Zr2Si in I4/mcm, Na_Si defect, 25% Na substitution; HISS; density of states within about 0.4 eV of the Fermi energy 0.394 states/eV per atom
eta-Sn4Au in Ccce; DFT-r2SCAN; density of states within about 0.4 eV of the Fermi energy 0.387 states/eV per atom
SnIn4Zn3Ba2 in P-4m2; optB88-vdW; density of states within about 0.4 eV of the Fermi energy 0.395 states/eV per atom
Pb2CuO3 in Immm; AM05; density of states within about 0.4 eV of the Fermi energy 0.170 states/eV per atom
Nb5TaC6 in R32, O_C defect (site 3 of 3), 1 in every 12 substituted; DFT-r2SCAN; density of states within about 0.4 eV of the Fermi energy 0.448 states/eV per atom
AlTaHf2C3 in R3m, V_Hf⁰ defect (site 2 of 2), periodic cell with 28 atoms; DFT-r2SCAN; density of states within about 0.4 eV of the Fermi energy 0.378 states/eV per atom
CuHf2As4 in P-4m2; DFT-HSE06; density of states within about 0.4 eV of the Fermi energy 0.165 states/eV per atom
SnVW2S8 in Cm, Mo_W defect (site 1 of 2), 1 in every 4 substituted; DFT (LDA); density of states within about 0.4 eV of the Fermi energy 0.481 states/eV per atom
Ga3Pd2RhSc3 in P-62m, V_Pd⁰ defect, periodic cell with 27 atoms; DFT-PBEsol; density of states within about 0.4 eV of the Fermi energy 0.637 states/eV per atom
U4Re7Si6 in Im-3m; rVV10+SOC; density of states within about 0.4 eV of the Fermi energy 0.896 states/eV per atom
TaTi4C4 in I4/m, H_i⁰ defect, periodic cell with 36 atoms; OFR2; density of states within about 0.4 eV of the Fermi energy 0.371 states/eV per atom
Mo2Nb2TaSi10 in Fmmm, V_Mo⁰ defect, periodic cell with 45 atoms; DFT-HSE06; density of states within about 0.4 eV of the Fermi energy 0.287 states/eV per atom